Task: estimate the HSE06 on r²SCAN geometries result for one impact of a neutral 75 eV Ar atom on F/Si(100) at a coverage of 13.5 atoms/nm² (starting from the clean p(2×2) buckled-dimer surface) (polar angle 0°, aim offset 0.1 Å from the middle of the largest open gap between the top atoms, incoming line 1.44 Å from F (0.5 Å below top) and 0.89 Å from Si (3.5 Å below top), 0 K substrate, at the moment the projectile feels the largest force) (remark: not checked against measurements; one trajectory, not a mean).
Answer: relative potential energy (reference: substrate at rest, projectile far from the surface) 33.39 eV

Task: estimate the DFT-r2SCAN result for one impact of a neutral 25 eV Kr atom on single-layer WSe₂ (impacting along the normal, in-plane distances 0.51 Å from the uppermost Se and 1.48 Å from W 1.7 Å below the top, at 0 K, when the force on the projectile peaks) (remark: not checked against measurements; one trajectory, not a mean).
Answer: relative potential energy (reference: substrate at rest, projectile far from the surface) 12.83 eV

Q: What does DFT-r2SCAN give for one impact of a neutral 50 eV Ar atom on fluorinated (1̄11) facet of m-HfO₂ carrying 18.3 F per nm² (incident along the normal, on a line that passes 1.88 Å from F 1.8 Å above the top and 1.18 Å from F 1.2 Å above the top, slab at 0 K, at the moment of the greatest force on the projectile) (remark: not checked against measurements; one trajectory, not a mean)?
A: The relative potential energy (reference: substrate at rest, projectile far from the surface) is 18.67 eV.